Calculated properties

formula  method  remark  result
amorphous Al47Hf36La17 oxide  r2SCAN+rVV10  a learned potential made the glass  mean Born charge (Al) 2.84 e; mean Born charge (Hf) 4.64 e; mean Born charge (La) 4.10 e; mean Born charge (O) -2.21 e
melt-quenched amorphous In2O3–Ga2O3–SnO2–ZnO (62.1 mol% In2O3, 10.3 mol% Ga2O3, 15.5 mol% SnO2, 12.1 mol% ZnO)  r2SCAN+rVV10  a learned potential made the glass  mean Born charge (Ga) 2.94 e; mean Born charge (In) 3.25 e; mean Born charge (O) -2.12 e; mean Born charge (Sn) 3.93 e; mean Born charge (Zn) 2.15 e
melt-quenched amorphous In2O3-SnO2 (molar ratio 40.8:59.2)  r2SCAN+rVV10  a learned potential made the glass  mean Born charge (In) 3.32 e; mean Born charge (O) -2.12 e; mean Born charge (Sn) 4.03 e
melt-quenched amorphous ZnO–MgO–Ga2O3 (83.8 mol% ZnO, 11.5 mol% MgO, 4.7 mol% Ga2O3)  r2SCAN+rVV10  a learned potential made the glass  mean Born charge (Ga) 2.77 e; mean Born charge (Mg) 2.01 e; mean Born charge (O) -2.02 e; mean Born charge (Zn) 2.05 e
melt-quenched amorphous Si0.81B0.19O0.45N0.97  r2SCAN+rVV10  a learned potential made the glass  mean Born charge (B) 2.08 e; mean Born charge (N) -2.25 e; mean Born charge (O) -1.91 e; mean Born charge (Si) 3.28 e
melt-quenched amorphous Ta2O5–ZrO2 (43.9 mol% Ta2O5, 56.1 mol% ZrO2)  r2SCAN+rVV10  a learned potential made the glass  mean Born charge (O) -2.50 e; mean Born charge (Ta) 5.99 e; mean Born charge (Zr) 5.37 e
melt-quenched amorphous ZnO-Ga2O3-In2O3 (molar ratio 55.1:26.8:18.1)  r2SCAN+rVV10  a learned potential made the glass  mean Born charge (Ga) 2.87 e; mean Born charge (In) 3.18 e; mean Born charge (O) -2.03 e; mean Born charge (Zn) 2.13 e
amorphous Si59Al41 oxynitride with 47% N  r2SCAN+rVV10  a learned potential made the glass  mean Born charge (Al) 2.78 e; mean Born charge (N) -2.26 e; mean Born charge (O) -1.92 e; mean Born charge (Si) 3.20 e